First-principles data

- amorphous InGaZnO4 of low density (4.75 g/cm³), O atom (bonded to 1 In, 1 Ga and 1 Zn; 3.50 Å from the defect) at an O vacancy (charge 0; the missing O was bonded to 2 In, 1 Ga and 1 Zn; nearest metals Zn at 1.8 Å, Ga at 1.9 Å, In at 2.6 Å, In at 2.6 Å and Ga at 3.3 Å): DFT (r2SCAN) (remark: not checked against measurements; a learned potential made the glass; with the core hole its sign may differ) O 1s binding energy shift in the initial-state approximation, relative to the O mean in the pristine film -0.31 eV, initial-state contribution to the O 1s binding energy shift, referenced to the same atom with no defect present -0.16 eV